Computed values

DFT-PBEsol run on BaMgSi (space group Pnma), (010) surface, 7.1 Å film finished: mean distance to the nearest neighbour = 2.882 Å, distance between the film's outermost nuclei = 5.016 Å, shortest distance between two atoms = 2.663 Å
SOGGA run on L11 PdAg (space group R-3m), Cu substituting for Pd, 1 in 16 finished: density of states within about 0.4 eV of the Fermi level = 0.475 states/eV per atom
DFT-r2SCAN run on Ga2AlSb3 (space group P63mc) finished: lattice constant a = 4.332 Å, lattice constant c = 21.44 Å
DFT-r2SCAN run on Nb3AlC (space group Cmcm) finished: lattice constant a = 3.245 Å, lattice constant b = 10.88 Å, lattice constant c = 8.523 Å
rev-vdW-DF2 run on Ge5Si (space group P-62m), (10-11) surface, 8.8 Å film, hydrogen-capped finished: electron affinity = 3.42 eV
DFT-PBEsol run on Ti2Rh2AsP (space group P-4m2) finished: volume = 15.9 Å³ per atom
DFT-PBEsol run on BeZnTe2 (space group Pmc21), neutral Zn on the Te site (site 1 of 2), 32-atom cell, chemical potentials of the pure elements finished: formation energy = 4.07 eV
rVV10 run on Bi2Sb2SeTe5 (space group C2/m), neutral Sb vacancy, 40-atom cell finished: mean outward shift of the defect site's first shell of neighbours = -0.074 Å, largest shift of a host atom = 0.296 Å
DFT-HSE06 run on CoAuSn4, slab model of the (10-10) surface, ~8 Å slab cut parallel to {211} of the cubic parent structure, with Bi occupying the outermost Sn sites (remark: doubtful: a label or description may not fit the structure that was computed) finished: work function = 4.31 eV
DFT-PBEsol run on LaTe2S, neutral vacancy on the Te sublattice in a sheet, 32-atom cell, chemical potentials of the pure elements (remark: doubtful) finished: formation energy = 0.68 eV
DFT-HSE06 run on RbHgF2Br (space group P21/m), (110) surface, film 3.9 angstroms in thickness finished: computed smallest direct gap = 4.487 eV
DFT-PBEsol run on Y2Au2Pb (space group P42/mnm) (remark: doubtful) finished: density of states within about 0.4 eV of the Fermi level = 0.463 states/eV per atom
DFT-HSE06 run on Ca4Al2N (space group I41/amd), (110) surface, film 5.1 angstroms in thickness finished: computed band gap = 0.00 eV
DFT (LDA) run on Sn7Ge4Si (space group P3m1) finished: density of states within about 0.4 eV of the Fermi level = 0.133 states/eV per atom
DFT-HSE06 run on HfMo3 (space group Immm) finished: computed band gap = 0.00 eV
DFT-HSE06 run on TiCo2Al3 (space group P4/mmm), (110) surface, 7.9 Å film (remark: doubtful) finished: work function = 4.53 eV